Simulation summary

* Bi1 Li1 Mg1 O4 [Imma]: r²SCAN shifted to the HSE06 gap computed absorption onset relative to the band gap 0.12 eV, absorption threshold for vertical transitions at α = 10 μm⁻¹ 3.64 eV, direct optical absorption coefficient α at λ = 589 nm 0.00 per μm, ideal solar cell efficiency η (thickness L = 0.5 μm, direct absorption) 7.3 %
* Cl6 Cu2 Mn1 [P21/c]: r²SCAN+U shifted to the HSE06 gap computed absorption onset relative to the band gap 0.05 eV, absorption threshold for vertical transitions at α = 10 μm⁻¹ 1.83 eV, direct optical absorption coefficient α at λ = 589 nm 2.4 per μm, ideal solar cell efficiency η (thickness L = 0.5 μm, direct absorption) 28.1 %
* W3Se2S4 [P3m1]: r²SCAN shifted to the HSE06 gap+SOC computed absorption onset relative to the band gap 0.71 eV, absorption threshold for vertical transitions at α = 10 μm⁻¹ 2.35 eV, direct optical absorption coefficient α at λ = 589 nm 4.5 per μm, ideal solar cell efficiency η (thickness L = 0.5 μm, direct absorption) 14.9 %
* selenium monosulfide [Fddd]: r²SCAN+rVV10 shifted to the HSE06 gap computed absorption onset relative to the band gap 0.44 eV, absorption threshold for vertical transitions at α = 10 μm⁻¹ 3.42 eV, direct optical absorption coefficient α at λ = 589 nm 0.00 per μm, ideal solar cell efficiency η (thickness L = 0.5 μm, direct absorption) 13.1 %
* PrDyS3 [Pnma]: r²SCAN shifted to the HSE06 gap (remark: 4f levels left out) computed absorption onset relative to the band gap 0.85 eV, absorption threshold for vertical transitions at α = 10 μm⁻¹ 3.03 eV, direct optical absorption coefficient α at λ = 589 nm 0.89 per μm, ideal solar cell efficiency η (thickness L = 0.5 μm, direct absorption) 13.1 %
* Hf1 Mg1 Mn1 S4 [Imma]: r²SCAN shifted to the HSE06 gap computed absorption onset relative to the band gap 1.13 eV, absorption threshold for vertical transitions at α = 10 μm⁻¹ 2.67 eV, direct optical absorption coefficient α at λ = 589 nm 0.24 per μm, ideal solar cell efficiency η (thickness L = 0.5 μm, direct absorption) 9.1 %
* Bi4 Pa1 Pr1 Sr2 [P2/m]: r²SCAN+rVV10 shifted to the HSE06 gap (remark: 4f levels left out) computed absorption onset relative to the band gap 0.08 eV, absorption threshold for vertical transitions at α = 10 μm⁻¹ 1.01 eV, direct optical absorption coefficient α at λ = 589 nm 44 per μm, ideal solar cell efficiency η (thickness L = 0.5 μm, direct absorption) 7.3 %
* RbPd2O3 [R-3m]: r²SCAN shifted to the HSE06 gap computed absorption onset relative to the band gap 0.28 eV, absorption threshold for vertical transitions at α = 10 μm⁻¹ 2.76 eV, direct optical absorption coefficient α at λ = 589 nm 0.00 per μm, ideal solar cell efficiency η (thickness L = 0.5 μm, direct absorption) 12.3 %